When the In3RhIr2Mg3(10-10) surface (No. 189) (19.9-Å-thick slab) is calculated with DFT-r2SCAN, the work function is 4.1 eV.

We ran rev-vdW-DF2 on the (001) surface of Au5Ag6Cu (Immm) (18.1 Å film) and found that its work function is 5.0 eV.

When the Al2FeMn(100) surface (No. 119) (5.4-Å-thick slab) is calculated with DFT (LDA), the work function is 4.6 eV.

We ran TM on the (10-10) surface of ZrNb2CN2 (P-3m1) (5.5 Å film) and found that its work function is 4.2 eV.

We ran GAM on the neutral point defect v_Zr in a sheet of VZrTe4 (36-atom supercell) and found that its work function is 5.0 eV.

When the Pt5W(100) surface (No. 65) (7.8-Å-thick slab) is calculated with DFT-PBEsol, the work function is 5.4 eV.

When an ultrathin sheet of Hf3S4Te2 (No. 12) (2-layer) is calculated with r2SCAN+SOC, the work function is 5.0 eV.

When the Ni3PtSi4(010) surface (No. 11) (6.8-Å-thick slab) is calculated with DFT-PBEsol, the work function is 4.8 eV.

We ran DFT-r2SCAN on the PtY5S4(100) surface (No. 139) (5.9-Å-thick slab) and found that its work function is 2.9 eV.

When the SnGa8(110) surface (No. 139) (12.3-Å-thick slab) is calculated with DFT-r2SCAN, the work function is 4.4 eV.

We ran HSEsol on a thin (111)-oriented layer of Al2Ir6B (≈9-Å-thick layer with the outermost Al substituted by In, indices in the ordered crystal's lattice basis) and found that its work function is 5.2 eV.

We ran DFT-PBEsol on the VCaAs2O8(100) surface (No. 12) (12.0-Å-thick slab) and found that its work function is 6.7 eV.

We ran MGGAC on the (11-20) surface of SrPtGa (P-6m2) (6.5 Å film) and found that its work function is 3.3 eV.

When the (0001) surface of Rh3In4 (R-3m) (14.5 Å film) is calculated with HSE12s (remark: doubtful), the work function is 4.2 eV.

We ran HSEsol on the neutral point defect v_Se (site 6 of 7) in a sheet of Pt3V2S3Se7 (30-atom supercell) (remark: doubtful: this k-mesh is coarse for a metal) and found that its work function is 5.8 eV.

When the RuTl2Cl2Br4(001) surface (No. 12) (17.5-Å-thick slab) is calculated with DFT-PBEsol, the work function is 5.7 eV.

We ran DFT-HSE06 on the (100) surface of SrIrBN (P4/nmm) (9.4 Å film) and found that its work function is 3.7 eV.

We ran DFT-r2SCAN on the In5YLa4(110) surface (No. 123) (5.4-Å-thick slab) and found that its work function is 2.9 eV.

We ran SCAN+rVV10 on the ZnTi6As2(10-10) surface (No. 189) (11.9-Å-thick slab) and found that its work function is 3.9 eV.

We ran DFT-PBEsol on the AgAu4Nb(110) surface (No. 123) (4.1-Å-thick slab) and found that its work function is 4.8 eV.

When the Zn3NbTi2(110) surface (No. 123) (7.9-Å-thick slab) is calculated with DFT (LDA), the work function is 4.2 eV.

We ran DFT (LDA) on the SnBe2SiP4(100) surface (No. 82) (7.8-Å-thick slab) and found that its work function is 5.0 eV.

We ran vdW-DF2 on the Al2Cu2Co(110) surface (No. 107) (8.4-Å-thick slab) (remark: doubtful) and found that its work function is 4.9 eV.

When the ε-dititanium nitride(101) surface (No. 136) (10.2-Å-thick slab) is calculated with DFT-HSE06, the work function is 3.0 eV.

We ran rVV10 on an ultrathin sheet of W2NbS3Te3 (No. 8) (3-layer) (remark: doubtful) and found that its work function is 5.0 eV.

We ran r2SCAN+rVV10 on the point defect Cl_Se (site 2 of 9) in a sheet of Sn4HfSSe9 (1 in every 18 substituted) (remark: doubtful) and found that its work function is 5.3 eV.

When a (001) film of Ti2NbGe6 (about 14 Å thick ({0001} on the underlying hexagonal axes), with Zr for the outermost Ti) is calculated with HISS, the work function is 3.5 eV.

When the InAg2Au3(11-20) surface (No. 187) (7.4-Å-thick slab) is calculated with DFT-HSE06, the work function is 4.4 eV.

When the (0001) surface of Ta2Mo3 (R-3m) (9.3 Å film) is calculated with HSE12s, the work function is 3.7 eV.

When the Ni2TiSi6(10-10) surface (No. 164) (9.6-Å-thick slab) is calculated with vdW-DF, the work function is 4.7 eV.

We ran DFT-r2SCAN on the rock-salt thulium arsenide(110) surface (No. 225) (6.1-Å-thick slab) and found that its work function is 4.1 eV.

We ran DFT-r2SCAN on the Ga4YbMg(11-20) surface (No. 187) (6.5-Å-thick slab) (remark: doubtful: the cells may differ in a second way, such as a distortion that only some of them made, so their differences needn't come from the stated change) and found that its work function is 4.1 eV.